DFT results

SbAl3P4 (#156) by PET-OMat-S (machine-learned potential) => single-crystal elastic constant C11 109.1 GPa, single-crystal elastic constant C12 46.90 GPa, single-crystal elastic constant C13 33.75 GPa, single-crystal elastic constant C33 110.5 GPa, single-crystal elastic constant C44 -81.17 GPa
Mg3SnTe4 (#121) by PET-OMAD-S (machine-learned potential) => single-crystal elastic constant C11 43.25 GPa, single-crystal elastic constant C12 31.73 GPa, single-crystal elastic constant C13 29.26 GPa, single-crystal elastic constant C33 39.75 GPa, single-crystal elastic constant C44 -0.97 GPa